Relaxed structures from a DFT study of the aqueous cleavage of the Zr-O bond of Zr(OH)3-OZr(OH)3 (a cluster model of ZrO2) by acid hydrolysis with H3O⁺; 6 further explicit waters, hydrolysis

They can include metastable forms and fragments. Learned potentials proposed many of the starting structures.

The reactants' complex (21 H, 14 O and 2 Zr atoms, charge +1, singlet), relaxed in B3LYP-D4 in a continuum of water:
37
pbc="F F F"
O -2.518 0.464 1.238
Zr -1.922 0.447 -0.713
O -0.823 0.258 -2.736
O -3.667 0.788 -1.578
O -0.202 -0.603 0.047
Zr 1.917 -0.269 -0.226
O 1.391 1.887 0.271
O 3.832 -0.002 0.168
O 1.943 -2.26 -0.674
O -0.575 0.414 3.071
O 1.726 0.4 -2.148
O -2.376 -1.735 -1.203
O 1.712 -0.526 2.041
O -1.028 2.275 -0.749
O -0.315 -3.307 -1.714
O 0.964 2.683 2.811
H -0.165 -3.403 -2.666
H -0.99 -0.561 -3.228
H -4.438 0.361 -1.972
H 0.504 2.128 -0.129
H 4.53 0.018 0.834
H 2.754 -2.781 -0.758
H -1.343 0.421 2.428
H 1.715 2.622 3.42
H -0.92 0.073 3.91
H 0.177 0.309 -2.6
H 2.064 1.263 -2.428
H -3.086 -1.937 -1.831
H -1.602 -2.344 -1.419
H 0.854 -0.233 2.461
H 2.429 -0.193 2.601
H -0.978 2.814 -1.553
H 1.334 2.175 1.222
H 0.538 -2.937 -1.35
H -3.4 0.747 1.521
H 0.378 1.925 3.047
H -0.413 -1.379 0.585

The products' complex (21 H, 14 O and 2 Zr atoms, charge +1, singlet), relaxed in B3LYP-D4 in a continuum of water:
37
pbc="F F F"
O 1.036 -0.431 0.066
Zr -0.362 -2.187 0.321
O -0.66 -1.071 2.276
O 0.399 -2.793 -1.422
O -1.97 -1.113 -0.335
Zr -0.3 2.574 -1.783
O -1.741 3.928 -2.107
O -2.115 1.261 -1.35
O 1.279 3.683 -2.076
O 1.796 -1.165 3.519
O 0.077 1.182 -3.215
O 1.5 -2.928 1.48
O 0.161 2.091 0.18
O -1.268 -3.831 0.887
O 1.932 -0.597 -2.458
O -1.636 1.379 2.043
H 2.815 -0.357 -2.774
H 0.138 -0.986 2.848
H 0.976 -2.231 -1.972
H -1.541 4.867 -2.234
H -2.848 1.69 -0.883
H 2.046 4.262 -2.116
H -2.849 -1.288 0.032
H -2.517 1.373 1.64
H 2.406 -0.421 3.386
H -1.07 -0.157 2.212
H -0.649 0.702 -3.642
H 1.467 -3.846 1.792
H 1.759 -2.374 2.26
H 0.698 0.502 0.189
H 0.855 2.621 0.602
H -1.49 -4.57 1.465
H 1.926 -1.447 4.438
H 1.302 0.079 -2.831
H 1.505 -0.434 -0.809
H -1.025 1.707 1.329
H -2.033 0.326 -0.96

The products' complex (21 H, 14 O and 2 Zr atoms, charge +1, singlet), relaxed in B3LYP-D4 in a continuum of water:
37
pbc="F F F"
O -0.725 -2.848 0.985
Zr -0.771 -0.692 1.88
O -0.547 -1.676 3.602
O -1.621 -0.388 0.042
O 1.229 -0.509 1.36
Zr 1.628 1.176 -2.195
O 1.43 -0.867 -1.249
O 1.98 1.7 0.036
O 1.493 3.15 -2.552
O -0.265 3.087 0.713
O 0.957 0.357 -3.884
O -3.008 -1.213 2.334
O 3.593 0.986 -2.444
O -1.011 1.229 2.506
O -0.519 1.434 -1.46
O -0.41 -2.808 -1.742
H -0.582 2.187 -0.827
H -0.951 -2.461 3.994
H -2.216 -0.985 -0.43
H -1.23 -2.552 -2.195
H 1.799 0.927 0.64
H 0.697 3.698 -2.547
H 1.91 -0.952 1.888
H 0.76 -1.525 -1.552
H -0.59 2.483 1.438
H 1.382 -0.868 -0.25
H 0.07 0.219 -4.243
H -3.701 -0.738 1.847
H -3.304 -1.261 3.258
H -0.16 -3.52 1.396
H 4.387 1.197 -1.936
H -0.92 1.511 3.427
H -0.474 3.993 0.983
H -0.939 0.671 -0.949
H -0.602 -2.923 0.006
H -0.094 -3.598 -2.21
H 1.324 2.38 0.327
